Simulation summary

1. BiSb₃Se₃Te₃ in Pm, free-standing 2D crystal, 3-layer slab: revPBE+D3(BJ) (remark: doubtful: it includes the strain energy of another functional's geometry) energy of cleavage 0.66 J/m²